Simulation summary

Calculations on H2N–Si(CH2)–O–Si–F dimers at +0.5% strain with VASP (PBE, half hole) yield a Si 2p shift of the left atom of 1.37 eV and a Si 2p shift of the right atom of 2.00 eV. With Quantum ESPRESSO (PBE, equivalent core), we obtain for H2N–Si(O)–Si–H dimers at −0.5% strain a Si 2p shift of the left atom of 1.17 eV and a Si 2p shift of the right atom of 0.18 eV. With VASP (PBE, initial state), we obtain for H3CO–Si(O)(O)–Si–CCH dimers at −1% strain a Si 2p shift of the left atom of 1.46 eV and a Si 2p shift of the right atom of 0.13 eV. With Quantum ESPRESSO (PBE, equivalent core), we obtain for the Si–CH2–Si(CH2) dimer capped with H2N– on the left and –H on the right a Si 2p shift of the left atom of 0.98 eV and a Si 2p shift of the right atom of 0.59 eV. With VASP (PBE, half hole), we obtain for the Si(O)(O)–Si dimer terminated by H3C (left) and H (right) at a strain of +0.5% a Si 2p shift of the left atom of 2.38 eV and a Si 2p shift of the right atom of 0.42 eV. Calculations on HO–Si(O)–NH–Si(O)–CH3 dimers at +0.5% strain with VASP (PBE, half hole) yield a Si 2p shift of the left atom of 1.71 eV and a Si 2p shift of the right atom of 1.26 eV. Calculations on the mixed HSi–SiBr dimer structure (ε = +0.5%) with VASP (PBE, initial state) yield a Si 2p shift of the left atom of -0.09 eV and a Si 2p shift of the right atom of 0.59 eV.